Computed values

| Compound | Space group | Functional | Bulk elastic modulus [GPa] |
|---|---|---|---|
| rhombohedral Ti3V2SbP6O24 | R3, no. 146 | r²SCAN+U | 110 |